First-principles data

PdTlKCl$_{3}$Br (Pm, monoclinic)
functional: DFT (PBEsol)
longitudinal acoustic velocity (polycrystalline average): 2.462 km s⁻¹
polycrystalline shear wave velocity: 1.369 km s⁻¹
θ$_{D}$ from the mean sound velocity: 146.0 K

ordered Mg$_{0.75}$Zn$_{0.25}$O (P-43m, cubic), under 4 GPa pressure
functional: DFT (PBEsol)
minimum optical phonon frequency ω$_{min}$ at the Γ point (imaginary modes negative): 175.1 cm-1
average lattice thermal conductivity at 300 K: 38.54 W/m·K
directionally averaged lattice thermal conductivity at 300 K without isotope scattering: 41.77 W/m·K

ZrVCN (R-3m, rhombohedral), fixed VTiCN cell
functional: DFT (PBEsol)
phonon-induced electrical resistivity parallel to the basal plane at 300 K: 49.41 μΩ-cm
phonon-limited resistivity along the c axis at 300 K: 63.84 μΩ-cm
λ$_{e}$-ph: 0.912
mean free path l$_{e}$ of conduction electrons at 300 K: 3.123 nm

GaAuTe$_{2}$ (I-42d, tetragonal)
functional: SOGGA
enthalpy of formation: -0.14 eV per atom

ZnBeSe$_{2}$ (P-4m2, tetragonal)
functional: HSE06 hybrid DFT
calculated E$_{gap}$: 3.58 eV

Si$_{2}$I (R-3m, rhombohedral)
functional: r2SCAN+rVV10
density: 3.790 g/cm³
mean nearest-neighbor separation: 2.400 angstrom
unit-cell edge length a: 3.932 angstrom
cell length c: 35.94 angstrom
mean first-shell distance at the I site: 2.458 angstrom

PbSi$_{4}$C (Imm2, orthorhombic), -3.6% strain along [010], no Poisson relaxation
functional: DFT-LDA
average DOS within approximately ±0.2 eV of the Fermi level: 0.275 states/eV per atom
tension-positive uniaxial stress: -6.608 GPa

SnAg$_{2}$MgS$_{4}$ (P-42m, tetragonal)
functional: DD-r2SCANH
calculated E$_{gap}$: 1.74 eV

V$_{2}$Hf$_{3}$CN$_{4}$ (P3m1, trigonal), fixed Nb$_{3}$V$_{2}$CN$_{4}$ cell
functional: DFT (PBEsol)
remark: doubtful
net magnetization: 0.05 μ_B/atom

Ni$_{2}$CoFe$_{3}$Ge$_{2}$ (Fmmm, orthorhombic)
functional: DFT (PBEsol)
minimum optical phonon frequency ω$_{min}$ at the Γ point (imaginary modes negative): 45.80 cm-1

Hf2CN (P63/mmc)
functional: rSCAN
average DOS within approximately ±0.2 eV of the Fermi level: 0.319 states/eV per atom

Ga$_{2}$NSb (Pmc2$_{1}$, orthorhombic), under 4 GPa pressure
functional: r2SCAN meta-GGA
minimum optical phonon frequency ω$_{min}$ at the Γ point (imaginary modes negative): 34.61 cm-1

MnV$_{2}$ (I4/mmm, tetragonal), biaxially strained by -1.5% in the (110) plane, cell otherwise fixed
functional: DFT (PBEsol)
minimum optical phonon frequency ω$_{min}$ at the Γ point (imaginary modes negative): 236.4 cm-1

TaHfSi$_{2}$O$_{7}$ (C2, monoclinic)
functional: r2SCAN meta-GGA
average DOS within approximately ±0.4 eV of the Fermi level: 0.251 states/eV per atom

Na$_{2}$CsRbSeS (Imm2, orthorhombic)
functional: HSE06 hybrid DFT
polycrystalline shear wave velocity: 1.768 km s⁻¹
θ$_{D}$ from the mean sound velocity: 186.7 K

Al$_{4}$W$_{3}$ (I4/mmm, tetragonal)
functional: r2SCAN meta-GGA
V/N: 15.3 Å^3/atom